Computed values

compound  symmetry  method  result
KNa2InF6  R3  r²SCAN  nearest neighbours (In–F) 2.08 Å; nearest neighbours (Na–F) 2.21 Å; nearest neighbours (K–F) 2.53 Å
Al3Sc9N2  P-3m1, no. 164  r²SCAN  nearest neighbours (Sc–N) 2.19 Å; nearest neighbours (Sc–Al) 3.12 Å